First-principles data

rhombohedral NiZnO2 [R3m], moments alternating up-down-up-down / PBEsol / N(E) within ~0.4 eV of EF 0.723 states/eV per atom / maximum site-projected spin moment 1.245 μ_B
SnZn5Se3TeS2 [Cm] / r2SCAN / N(E) within ~0.4 eV of EF 0.149 states/eV per atom
trigonal PbFe2Ca3O9 [P-3m1] / r2SCAN / N(E) within ~0.4 eV of EF 0.131 states/eV per atom / spin polarisation of the electronic states near the Fermi level 17.95 % / maximum site-projected spin moment 2.755 μ_B
orthorhombic ReTa3S6Se2 [Imm2], biaxially strained by +1.5% in the (010) plane / HSE06+D3(BJ) / N(E) within ~0.4 eV of EF 0.290 states/eV per atom